Simulation summary

crystal & symmetry & method & net magnetic moment μ [μB/atom] \\
\hline
AgCuInGaTe4 & I-4 & r2SCAN & 0.0 \\